Calculations on BMe3 adsorbed on bare Co(0001) (coverage 1.19 per nm², intact) with rev-vdW-DF2 (remark: the same calculation in r2SCAN+rVV10 missed its lab check) yield an adsorption energy (negative if bound) of -0.57 eV.
With r²SCAN+rVV10, we obtain for monoclinic Hf₀.₅Zr₀.₅O₂, space group P21/c, doped with gadolinium (18.8% of cation sites) and containing 4.69% compensating oxygen vacancies (stress-free, one quasi-random Hf13Zr13Gd6O61 cell) (remark: not checked against measurements) a shortest edge of the pseudocubic cell of 5.200 Å, a middle edge of the pseudocubic cell of 5.228 Å and a longest edge of the pseudocubic cell of 5.338 Å.
With r²SCAN on r²SCAN+rVV10 geometries, we obtain for an O atom (bonded to C; one of 5 alike) of intact adsorbed Mo(CO)6 on bare amorphous InGaZnO4 (coverage 0.86 per nm²) (remark: one small patch, and a learned potential made the glass) a Bader charge of O (ground state) of -1.12 e, a Bader charge of O (with the core hole, counting its charge) of -0.66 e, an adsorbate's gain of Bader electrons with the core hole (which overstates the charge transfer) of 0.09 and a range of the initial-state O 1s shifts over the like atoms (highest less lowest) of 0.25 eV.
Calculations on the aqueous half-reaction [Ru(C2H4NO2)(H2O)4]²⁺ + e⁻ ⇌ [Ru(C2H4NO2)(H2O)4]⁺ (ligand, in any protonation state: glycinate) with PBE0-D3(BJ)/SMD//B3LYP-D4 with 12 explicit outer waters (remark: the method's mean absolute error on like measurements is 0.19 V) yield a standard reduction potential vs SHE of 0.02 V.
With B3LYP-D4/C-PCM with 12 explicit outer waters, we obtain for [Zn(HS)(H₂O)₄]+ in water (trigonal bipyramidal, singlet; ligand, in any protonation state: sulfide) a mean bond length from Zn to HS of 2.331 Å, a mean bond length from Zn to water of 2.121 Å, a number of hydrogen bonds donated to the outer waters of 8 and a number of hydrogen bonds accepted from the outer waters of 3.
With r2SCAN meta-GGA, we obtain for substitutional N on the O site in amorphous In-Ga-O (In:Ga = 2:1) (at an O site originally bonded to Ga at 1.87 Å, Ga at 1.89 Å, In at 2.41 Å, In at 2.47 Å) (remark: a learned potential made the glass; not checked against measurements, and a related check on crystals missed; a single hole may be bound too weakly; one site in one model; a lower form of another sort isn't counted) a transition level below conduction band (+1/0) of 1.18 eV, a transition level below conduction band (0/-1) of 1.12 eV, a transition level above valence band (+1/0) of 0.20 eV and a transition level above valence band (0/-1) of 0.25 eV.
With r²SCAN+rVV10, we obtain for the reaction [C6H6N]* + MoO2Cl2 → Cl* + [C6H6N]MoO2Cl at a full inhibitor layer of aniline (bound by aniline + OH* → C6H6N* + H2O; 2.7 per nm²) on amorphous MoO₃ with 4.1 OH/nm² (model of the native oxide on Mo) (1.46 nm² cell) (remark: not checked against measurements; one patch of a glass that a learned potential made) a reaction energy (from the separated reactants to the adsorbed products) of -0.53 eV and a reaction energy (from the separated reactants to the separated products) of 0.43 eV.
Calculations on one silver atom on an unsupported, defect-free monolayer of 1T-ZrS₂ (at the transition state for passing through) with r²SCAN+rVV10 yield a deformation energy of the sheet of 3.24 eV.
Calculations on the reaction SiFI* → SiF* + I* on Si-terminated NiSi2(111) with harmonic transition-state theory on RPBE//rev-vdW-DF2 (remark: no saddle, as the path falls straight to the products) yield a log10 of the forward rate constant in s⁻¹ (200 °C) of 12.4, a log10 of the forward rate constant in s⁻¹ (300 °C) of 12.4, a log10 of the forward rate constant in s⁻¹ (400 °C) of 12.4 and a log10 of the backward rate constant in s⁻¹ (300 °C, per site at unit coverages) of 11.2.
Calculations on Sn on free-standing 1L h-BN with a single-ring hexavacancy (where it lands) with r²SCAN+rVV10 (remark: this method missed its lab check) yield a distance from the sheet's mid-plane of 0.25 Å.
Calculations on a polar o-phase (Pca21) ZrO₂ (001) film with 6 layers of metal ions and vacuum on both sides (polar axis c, at +3% biaxial strain, bare, faces named by its polarization as cut) with r²SCAN+rVV10 (remark: not checked against measurements; the film left that phase as it relaxed, and what it became depends on the search) yield a mean cation Bader charge in cation layer 1 (counted from the polarization's positive face) of 2.58 e, a mean cation Bader charge in cation layer 2 (counted from the polarization's positive face) of 2.66 e, a mean cation Bader charge in cation layer 3 (counted from the polarization's positive face) of 2.67 e, a mean cation Bader charge in cation layer 4 (counted from the polarization's positive face) of 2.67 e, a mean cation Bader charge in cation layer 5 (counted from the polarization's positive face) of 2.66 e and a mean cation Bader charge in cation layer 6 (counted from the polarization's positive face) of 2.58 e.
With HSE06 ΔSCF on r²SCAN+rVV10 geometries, we obtain for a C atom (bonded to 2 H, N and C; one of 2 alike) of intact adsorbed HNEt2 on a-Al₂O₃ functionalized with OH at 7.2 groups/nm² (coverage 0.90 per nm²) (remark: one small patch, and a learned potential made the glass; the surface is metastable, as it has a lower form) a core-level C 1s binding energy (from the vacuum level of the adsorbate-free surface, calibrated to one measured line) of 291.59 eV.
Calculations on an isolated pair of neutral Mn and Hf atoms (lowest electronic state found, positive if the Hf end is positive) with scalar-relativistic r²SCAN yield a dipole moment (1.3 Å apart) of 0.23 D, a dipole moment (1.4 Å apart) of -0.04 D, a dipole moment (1.5 Å apart) of -0.18 D, a dipole moment (1.6 Å apart) of -0.29 D, a dipole moment (1.8 Å apart) of -0.07 D and a dipole moment (2 Å apart) of 0.84 D.
With optB88-vdW//rev-vdW-DF2, we obtain for H2 adsorbed on Ru(0001) precovered with 1.9 dmpd per nm² (1.59 nm² cell, dmpd: 2,4-dimethylpentadienyl) (remark: the same calculation in rev-vdW-DF2 missed its lab check on clean surfaces; an adsorbed state may be short-lived; it may split as it lands; the clean surface's cell may differ in width) a change in adsorption energy from the clean surface (positive if weaker) of 0.26 eV.
With RPBE, we obtain for Ti at the Σ19 (331)[1-10] symmetric tilt grain boundary in fcc Cu (one solute atom per 1.11 nm²) (remark: the same calculation in r2SCAN missed its lab check) a segregation energy from a substitutional site in bulk Cu (negative if bound) (most stable site) of -0.29 eV.
With DD-PBE0 on r²SCAN+rVV10 geometries, we obtain for RP-structured Sr₂TiO₄ ((001) film at -3% biaxial strain, space group Cmce) (remark: not checked against measurements) a calculated band gap of 4.09 eV.
With r²SCAN-D4/SMD//B3LYP-D4, we obtain for the aqueous cleavage of the Ge-N bond of Ge(OH)3-NHGeH3 (a cluster model of germanium oxynitride) by F⁻ (3 further explicit waters, etchant at 1 mol/L, associative path) (remark: this method missed its lab check) a Gibbs energy of the fourth transition state relative to the separated reactants (Ge-N breaks, 25 °C) of 32.3 kJ/mol and a Gibbs energy of the product complex relative to the separated reactants (25 °C) of -4.7 kJ/mol.
With RPBE//rev-vdW-DF2, we obtain for TiH_ad → Ti_ad + H_ad on TiN (100) (N/Ti termination) (remark: this method puts whole depositions too far uphill) a reaction energy (each species adsorbed separately) of 0.93 eV.
Calculations on the reaction Zn* + SiF4(g) → [1 Si in Zn's place, with 2 F adsorbed]* + ZnF2(g) at a top Zn atom (originally bonded to 3 O) on unmodified (101̄0) surface of B4-type (wurtzite) ZnO (1.34 nm² cell) with ωB97M-V//r²SCAN+rVV10 (remark: not checked against measurements) yield a reaction energy of the conversion of 0.43 eV.
Calculations on the reaction HfCp(NMe2)3 → Hf(C5H5)(NMe2)2* + NMe2* (HfCp(NMe2)3 = (cyclopentadienyl)tris(dimethylamido)hafnium) at a full inhibitor layer of butylamine (bound by BuNH2 → C4H10N* + ½ H2; 6.1 per nm²), less one molecule per cell, on pristine W(110) (1.48 nm² cell) with optB88-vdW//r²SCAN+rVV10 (remark: not checked against measurements; from a constrained structure, not a true saddle) yield a transition-state energy (relative to the separated reactants) of 6.64 eV, an activation barrier (from the adsorbed state) of 7.59 eV and a shift of the transition-state energy by the inhibitor (inhibited less uninhibited surface, each at its best site) of 8.87 eV.
Calculations on the reaction O-H* + HfCp2Cl2 → O-Hf(C5H5)Cl2* + CpH (HfCp2Cl2 = dichlorobis(cyclopentadienyl)hafnium) at a full inhibitor layer of aniline (bound by aniline + OH* → C6H6N* + H2O; 4.2 per nm²), less one molecule per cell, on amorphous HfO2 with 6.7 OH per nm² (1.19 nm² cell) with rev-vdW-DF2//r²SCAN+rVV10 (remark: not checked against measurements; from a constrained structure, not a true saddle; one patch of a glass that a learned potential made) yield a transition-state energy (relative to the separated reactants) of 1.68 eV, an activation barrier (from the adsorbed state) of 2.44 eV and a shift of the transition-state energy by the inhibitor (inhibited less uninhibited surface, each at its best site) of 2.10 eV.
Calculations on Al-adsorbed fcc Ir(100), 1 Al atom per simulation cell (118 Å² surface cell) with r2SCAN meta-GGA yield a mean Ir-Al bond length between added atoms and the substrate of 2.48 Å.
With PBE0-D3(BJ)/SMD//B3LYP-D4, we obtain for the formation of SiH₂F(OH) and SiH(GeH₃)₃ from HF and Si(GeH₃)₃(SiH₂OH) in aqueous solution (undissociated molecules at 1 mol/L in pure water, no explicit solvent) (remark: checked against only a few measurements; the continuum hydrates HF too weakly) a Gibbs energy of reaction at 25 °C of -113.2 kJ/mol.
With HSE06 hybrid DFT, we obtain for Ca2 Li2 O10 Ta3 in I4/mmm (r2SCAN structure) a mean Fermi velocity of 7.76 ×10⁵ m/s.
Calculations on a freestanding (110) thin film (t = 1.13 nm) of Mo1 Si2 in I4/mmm (5 atomic layers, with 5.6 O atoms/nm² adsorbed in an ordered layer on the top face, 300 K, current along [1-1-1]) with RPBE on rescaled r²SCAN geometries (remark: not checked against measurements) yield a ballistic conductance per width of 3.88 G₀/nm, a ballistic conductance per cross-sectional area of 0.263 ×10¹⁵ S/m², a ratio to the bulk's ballistic conductance per area of 1.81, a ratio to the bulk's conductivity (at the same constant relaxation time) of 1.04 and a ratio to the clean film's ballistic conductance (along the same crystal direction) of 0.809.
With harmonic transition-state theory on r²SCAN+rVV10//rev-vdW-DF2, we obtain for Ta(NH₂)(HI)I₃* → Ta(NH₂)I₃* + HI* on the N-terminated ε-TaN(101̄1) surface (remark: the same calculation in rev-vdW-DF2 missed its lab check on barriers; further bonds break past the saddle) a log10 of the forward rate constant in s⁻¹ (200 °C) of 10.1, a log10 of the forward rate constant in s⁻¹ (300 °C) of 10.5, a log10 of the forward rate constant in s⁻¹ (400 °C) of 10.8 and a log10 of the backward rate constant in s⁻¹ (300 °C, per site at unit coverages) of -0.3.
Calculations on InMe3 adsorbed on amorphous SiO2 with 2.1 OSiMe3 and 2.1 OH per nm² (coverage 0.69 per nm², intact) with ωB97M-V//r²SCAN+rVV10 (remark: not checked against measurements; distant slab atoms move, so it may depend on the cell's size; one small patch, and a learned potential made the glass; the surface is metastable, as it has a lower form) yield an adsorption energy (negative if bound) of -0.91 eV.
Calculations on rutile-phase TiO₂ doped substitutionally with 2 Al in place of Ti and interstitially with 2 H per 8 formula units (lowest arrangement found, stress-free, space group P1, the ideal rutile cell's axes a ≤ b) with DFT-LDA (remark: not checked against measurements; undoped rutile TiO2 comes out much too soft; includes local shifts around the defects) yield a mean polar displacement of Ti along a of 0.023 Å, a mean polar displacement of Ti along b of 0.021 Å, a mean polar displacement of Ti along c of 0.029 Å and an ionic polarization from formal charges of 4.7 μC/cm².
Calculations on cation–anion codoped Pca2₁ HfO₂ (Al on 3.12% of cation sites, F on 1.56% of anion sites) (stress-free, one quasi-random Hf31AlO63F cell) with r2SCAN meta-GGA (remark: not checked against measurements) yield a lattice constant a of 5.254 Å, a lattice constant b of 5.019 Å and a lattice constant c of 5.057 Å.
Calculations on gaseous N2 (10 Pa in 100 Pa of N2) with unimolecular rate theory on CCSD(T)//PBE0-D3(BJ) (remark: the same calculation in ωB97M-V missed its lab check on main-group rates) yield a log10 of an upper bound on the total one-step unimolecular decomposition rate in s⁻¹ (100 °C) of -121.6, a log10 of an upper bound on the total one-step unimolecular decomposition rate in s⁻¹ (200 °C) of -94.5, a log10 of an upper bound on the total one-step unimolecular decomposition rate in s⁻¹ (300 °C) of -76.9 and a log10 of an upper bound on the total one-step unimolecular decomposition rate in s⁻¹ (400 °C) of -64.5.
With PBE0-D3(BJ)/SMD//B3LYP-D4, we obtain for the aqueous cleavage of the Hf-N bond of Hf(NH2)3-NHHf(NH2)3 (a cluster model of a nitrogen-rich nitride of Hf) by HCl (3 further explicit waters, etchant at 1 mol/L, its parts already together, a path on which the metal first binds the new group) (remark: this method missed its lab check; includes the metal's uptake of water; the metal may hold too few waters; forms with a further bridge, which can be much lower, were left out) a Gibbs energy of the reactant complex relative to the separated reactants (25 °C) of -408.9 kJ/mol, a Gibbs energy of the intermediate relative to the separated reactants (with the bond whole and a new group other than water on the metal, 25 °C) of -428.2 kJ/mol and a Gibbs energy of the product complex relative to the separated reactants (25 °C) of -382.9 kJ/mol.
With B2GP-PLYP-D3(BJ)//ωB97X-D3(BJ), we obtain for electron-impact ion-pair formation from gas-phase GeCl₂(NH₂)₂ yielding GeCl₂(NH₂)⁺ and NH₂⁻ (remark: not checked against measurements) a thermochemical threshold energy at 0 K of 10.61 eV.